Calculated properties

* free-standing HfO2 slab (parent phase: non-polar orthorhombic Pbcn, orientation: (001), cation layers: 5), indexed on a 4.9 × 5.7 × 5.2 Å cell, bare: HSE06 on r²SCAN+rVV10 geometries (remark: not checked against measurements; the k-mesh can miss a band edge) VBM depth below the mean vacuum level of the two faces 7.54 eV, average electron affinity (EA) of the top and bottom surfaces 2.46 eV, computed energy band gap (counting any surface states) 5.1 eV
* slab model of the monoclinic ZrO2 (-101) surface (P21/c, free-standing, 6 cation layers), bare: one-shot HSE06 on r²SCAN+rVV10 orbitals and geometries (remark: not checked against measurements; the k-mesh can miss a band edge) VBM depth below the mean vacuum level of the two faces 7.51 eV, average electron affinity (EA) of the top and bottom surfaces 1.90 eV, computed energy band gap (counting any surface states) 5.6 eV
* free-standing Hf0.5Zr0.5O2 slab (parent phase: non-polar orthorhombic Pbcn, orientation: (010), cation layers: 6), indexed on a 4.9 × 5.7 × 5.2 Å cell, Hf and Zr in alternate planes, bare: HSE06 on r²SCAN+rVV10 geometries (remark: this method missed its lab check; the k-mesh can miss a band edge) ionisation energy I from bulk Ev at the face with higher E_vac 8.76 eV, ionization energy from the bulk VBM at the surface with the lower vacuum level 8.45 eV